Simulation summary

With PBEsol ΔSCF on HSE06 geometries, we obtain for a Hf atom (bonded to 6 O at 2.04 to 2.29 Å; 2.2 Å from the defect's centre; 1.4 Å into the monoclinic HfO2 from the interface) at an O vacancy (charge +1; spin moment 1 μB; 1.5 Å into the monoclinic HfO2 from the interface) in a stack of m-HfO2(001) on a-SiO2 (remark: atoms' shifts narrowly missed their lab check; one small model of the interface; the mean of any spin-split line; the frozen core made Hf's shifts 21% too large in test molecules) a Hf 4f core-level shift (CLS) referenced to the mean binding energy within the m-HfO2 in the absence of the defect of 0.83 eV.
Calculations on an O_i-O_i pair in monoclinic HfO2 (charge +2, atom: Hf with 8 O at 2.05 to 2.29 Å, 2.3 Å from the defect) with r²SCAN ΔSCF (remark: such values missed their lab check, which had only other elements; the frozen core may make Hf's shifts 10 to 20% too large) yield a Hf 4f core-level binding energy shift from the defect-free crystal of 0.75 eV, a Hf 4f BE shift due to initial-state effects, relative to the perfect lattice of 0.77 eV and a final-state term of the Hf 4f CLS (referenced to the defect-free bulk) of -0.02 eV.